First-principles data

Compound; System; Theory; Remark; Peak absorption cross section at the oxygen K edge (1st peak out of 5) [Mb]; Absolute height of the 2nd of 5 peaks in the oxygen K-edge absorption spectrum [Mb]; O K-edge absorption cross section at the 3rd of 5 peaks [Mb]; O K-edge NEXAFS peak height (absolute cross section, 4th of 5 peaks) [Mb]; O K-edge NEXAFS peak height (absolute cross section, 5th of 5 peaks) [Mb]
amorphous InGaZnO4 cooled from the melt at 270 K/ps; O atom (neighbours Ga at 1.86 Å (which has 4 O), In at 2.15 Å (6 O), In at 2.35 Å (6 O), In at 2.45 Å (6 O)), defect-free, melt-quenched sample 1, broadened by 1 eV, energy scale aligned to the experimental peak of ZnO; LAK with a full core hole on r²SCAN geometries; "not checked against measurements; a learned potential made the glass"; 1.28; 0.73; 0.62; 0.43; 0.43